compound & theory & remark & ΔE_ads at the bottom of the step, from the free atom (negative for exothermic adsorption) [eV] \\
\hline
single Au atom adsorbed at the B step edge (triangular microfacet) of Ru(0001) & RPBE & the same calculation in r2SCAN+rVV10 missed its lab check on metal adatoms & -3.045 \\
isolated Mn adatom on Au(111) at an A step (square microfacet) & r2SCAN+rVV10 & this method missed its lab check on metal adatoms & -3.748 \\
single Co atom adsorbed at the B step edge (triangular microfacet) of Ir(111) & r2SCAN+rVV10 & this method missed its lab check on metal adatoms; the program warned about an electronic state & -4.934 \\
single Sn adatom at a close-packed step on vicinal Rh(100) & r2SCAN+rVV10 & this method missed its lab check on metal adatoms; the program warned about an electronic state; the slab's magnetism may be an artefact & -6.020 \\
single Pt atom adsorbed at the B step edge (triangular microfacet) of Pd(111) & GGA-PBEsol & the same calculation in r2SCAN+rVV10 missed its lab check on metal adatoms; the adatom is metastable, as it's lower once it enters or rearranges the surface; the program warned about an electronic state & -5.645 \\
one adsorbed Al atom at an A-type step (square microfacet) of Al(111) with an alternating Al–Mg step edge & GGA-PBEsol & the same calculation in r2SCAN+rVV10 missed its lab check on metal adatoms; the adatom is metastable, as it's lower once it enters or rearranges the surface; the added element's arrangement is assumed & -3.606 \\
isolated Sn adatom on Ni(111) at an A step (square microfacet) & RPBE & the same calculation in r2SCAN+rVV10 missed its lab check on metal adatoms & -4.331 \\
single Ag atom adsorbed at the B step edge (triangular microfacet) of Zr(0001) & RPBE & the same calculation in r2SCAN+rVV10 missed its lab check on metal adatoms; the program warned about an electronic state; the slab's magnetism may be an artefact & -2.692 \\
single Bi atom adsorbed at the B step edge (triangular microfacet) of Cu(111) & GGA-PBEsol & the same calculation in r2SCAN+rVV10 missed its lab check on metal adatoms & -4.051 \\
single Fe adatom at a close-packed step on vicinal V(110) & GGA-PBEsol & the same calculation in r2SCAN+rVV10 missed its lab check on metal adatoms; the adatom is metastable, as it's lower once it enters or rearranges the surface; functionals disagree on its spin & -5.705 \\
single Ti adatom at a close-packed step on vicinal W(110) & r2SCAN+rVV10 & this method missed its lab check on metal adatoms; the slab's magnetism may be an artefact & -5.825 \\
single Au atom adsorbed at the B step edge (triangular microfacet) of Os(0001) & RPBE & the same calculation in r2SCAN+rVV10 missed its lab check on metal adatoms & -3.007 \\